{"compound": "triclinic Br6 Ga1 Ti1 Tl2", "space_group": "P-1, no. 2", "method": "r2SCAN+U+rVV10", "abs(m_spin) on Ti (SOC) [μ_B]": 0.88}
{"compound": "rhombohedral Np1 S8 Ti4", "space_group": "R-3m, no. 166", "method": "r²SCAN", "abs(m_spin) on Np (SOC) [μ_B]": 3.35}
{"compound": "KMnW2O8", "space_group": "C2/m", "method": "r2SCAN+U", "abs(m_spin) on Mn (SOC) [μ_B]": 3.30}
{"compound": "monoclinic Al2 Br8 Pu1", "space_group": "C2/c, no. 15", "method": "r2SCAN+rVV10", "abs(m_spin) on Pu (SOC) [μ_B]": 5.39, "spin contribution to the total magnetic moment with SOC [μB per formula unit]": 5.87}
{"compound": "tetragonal Co1 Ta1 Ti2", "space_group": "P4/mmm, no. 123", "method": "r²SCAN", "abs(m_spin) on Co (SOC) [μ_B]": 1.33, "spin contribution to the total magnetic moment with SOC [μB per formula unit]": 0.76}
{"compound": "tetragonal Ga3 Ir4 V1", "space_group": "I4/mmm, no. 139", "method": "r²SCAN", "abs(m_spin) on V (SOC) [μ_B]": 0.24, "spin contribution to the total magnetic moment with SOC [μB per formula unit]": 0.21}
{"compound": "MnCoIrGe", "space_group": "F-43m", "method": "r²SCAN", "abs(m_spin) on Mn (SOC) [μ_B]": 3.47, "abs(m_spin) on Co (SOC) [μ_B]": 1.49, "abs(m_spin) on Ir (SOC) [μ_B]": 0.19, "spin contribution to the total magnetic moment with SOC [μB per formula unit]": 5.02}
{"compound": "MnAl2Sb2(PO4)6", "space_group": "R-3", "method": "r2SCAN+U", "abs(m_spin) on Mn (SOC) [μ_B]": 4.43, "spin contribution to the total magnetic moment with SOC [μB per formula unit]": 5.00}